DFT results

At the HISS level, BaSrLa4Zn2O10 (I422) shows a computed smallest valence-to-conduction band gap at the same k-point of 5.733 eV. According to PET-MAD-S 1.6 (machine-learned potential), SrSnSSe (Pmm2) has a lowest zone-center optical phonon frequency (negative if imaginary) of -74.67 cm^-1. According to AM05, Ti2Rh (I4/mmm) (under biaxial strain of -3.6% in the (001) plane) has an atomic volume of 14 Å³/atom. According to BLYP+U, Be3MgS3Se (P3m1) has an elastic Debye temperature θ_D of 499.1 K. At the DFT-LDA level, Ti4AuAsN2 (P-6m2) shows an atomic volume of 12 Å³/atom. According to r2SCAN meta-GGA, orthorhombic silver aluminate has a longest center-to-vertex distance in the O coordination polyhedron of 1.763 Å. According to r2SCAN meta-GGA, Y2HfTiN2O4 (C2) has an atomic volume of 12 Å³/atom. According to PET-OMat-S (machine-learned potential), In3AlP3Sb (R3m) (sheared by +2.25% between the [0001] and [11-20] axes) (remark: without LO-TO splitting) has a highest-frequency Γ mode without LO–TO splitting of 338 cm^-1. According to DFT (PBEsol), Ba3MgO4 (Cmmm) has a ΔH_f of -2.4 eV per atom. At the DFT (PBEsol) level, AgYScAl (F-43m) (same cell size and shape as MgYScAl) shows a density of electronic states g(E) within roughly 0.2 eV on either side of the Fermi level of 0.868 states/eV per atom, a mean Fermi speed of 2.650 10⁵ m/s, an orientationally averaged unscreened plasma frequency of 2.987 eV and a product of resistivity and electron mean free path, averaged over directions of 17.90 10⁻¹⁶ Ω m². According to r2SCAN+SOC, La2InCu (Fm-3m) has a density of electronic states g(E) within roughly 0.2 eV on either side of the Fermi level of 0.915 states/eV per atom and a mean Fermi speed of 2.377 10⁵ m/s. According to DFT (PBEsol), Ag4SiGeTe6 (Cm) has an atomic volume of 30 Å³/atom. According to HSE06 hybrid DFT, GeSi3 (R3m) (under biaxial strain of -0.8% in the (0001) plane) has a computed VBM–CBM gap of 1.0 eV. At the HSE12s level, Ga5N4As (I-4m2) (on the lattice of Al5N4As) shows a computed VBM–CBM gap of 0.0 eV. According to HSE06 hybrid DFT, Y4AlGaSi4 (C2/m) has a density of electronic states g(E) within roughly 0.4 eV on either side of the Fermi level of 0.381 states/eV per atom, a Hill-averaged shear modulus G_H of 58.29 GPa, a VRH-averaged elastic modulus E of 143.5 GPa, a highest zone-center phonon frequency of the computed cell of 386.6 cm^-1, an Y2AlSi2–Y2GaSi2 mixing energy (Immm endmembers as reference) of 1.866 meV/atom and a VRH Poisson's ratio of 0.231. At the DFT (PBEsol) level, HgZn4Te5 (R3m) shows a hole conductivity effective mass (directional harmonic mean) of 0.150 m₀, a Hill-averaged shear modulus G_H of 21.26 GPa, a VRH-averaged elastic modulus E of 55.58 GPa, a second-order elastic constant C11 of 79.85 GPa and a second-order elastic constant C12 of 32.80 GPa. According to r2SCAN meta-GGA, CaSnF6 (P312) (at 16 GPa) has a lowest zone-center optical phonon frequency (negative if imaginary) of -32.89 cm^-1, a one-third of the trace of the high-frequency dielectric tensor of 2.262, a zero-frequency electronic refractive index (directional average) of 1.504 and a refractive index difference n_e − n_o of 0.022. At the r2SCAN meta-GGA level, SbB3O6 (C2) shows an effective mass of electrons of 0.85 m₀. According to DFT (PBEsol), ScIn2GaN4 (C2/m) (remark: doubtful) has a one-third of the trace of the high-frequency dielectric tensor of 9.908 and a zero-frequency electronic refractive index (directional average) of 3.148. According to r2SCAN meta-GGA, Mg4YSc3Ir2 (Amm2) has an atomic volume of 22 Å³/atom. According to r2SCAN meta-GGA, GdIr2Ga2 (I4/mmm) has a density of electronic states g(E) within roughly 0.2 eV on either side of the Fermi level of 0.451 states/eV per atom, a spin polarisation near the Fermi level of -12.55 % and a maximum site-projected spin moment of 7.157 Bohr magnetons. According to DD-RSH-CAM, 2H-YCuO2 (-1.6% [0001] uniaxial strain) has a computed VBM–CBM gap of 4.9 eV. Experiment gives unstrained YCuO2 (phase not stated) an optical gap of 3.5 eV. At the r2SCAN meta-GGA level, InAl2GaAs2Sb2 (Pm) (under biaxial strain of -1.5% in the (010) plane) (remark: without LO-TO splitting) shows a highest-frequency Γ mode without LO–TO splitting of 368 cm^-1. At the PET-MAD-S 1.6 (machine-learned potential) level, Li2MgGeTe4 (I-4) shows a second-order elastic constant C44 of 15.48 GPa, a VRH Poisson's ratio of 0.314, a v_L (polycrystal) of 3.129 km s⁻¹, a transverse wave speed c_T in a polycrystalline solid of 1.631 km s⁻¹ and an elastic Debye temperature θ_D of 172.5 K. At the r2SCAN meta-GGA level, Al5As3Sb2 (Imm2) (under biaxial strain of +1% in the (001) plane) shows an atomic volume of 26 Å³/atom. According to r2SCAN meta-GGA, Ba4AsBr2Cl3 (Imm2) (remark: doubtful) has a hole conductivity effective mass (directional harmonic mean) of 0.957 m₀. At the PBEsol+SOC level, SrRhGa (P4/nmm) shows a computed VBM–CBM gap of 0.0 eV. According to optPBE-vdW, Ga2AlP2As (P-3m1) (pressure: 4.5 GPa) has an atomic volume of 17 Å³/atom. According to r2SCAN meta-GGA, MgTe (magnesium telluride) (R3m) has a Hill-averaged shear modulus G_H of 13.56 GPa, a VRH-averaged elastic modulus E of 36.33 GPa, an energy relative to zinc blende of -0.35 meV/atom, a VRH Poisson's ratio of 0.340 and a v_L (polycrystal) of 3.868 km s⁻¹. According to GW (G₀W₀@r2SCAN), Al5N2P3 (R3m) has a computed smallest valence-to-conduction band gap at the same k-point of 1.179 eV. At the revTPSS level, CoFeB2 (Amm2) shows a density of electronic states g(E) within roughly 0.2 eV on either side of the Fermi level of 0.597 states/eV per atom, a mean Fermi speed of 2.165 10⁵ m/s, a spin polarisation near the Fermi level of -34.29 % and a maximum site-projected spin moment of 1.096 Bohr magnetons. According to AK13, Li4CuNF2 (Immm) has a hole conductivity effective mass (directional harmonic mean) of 1.133 m₀.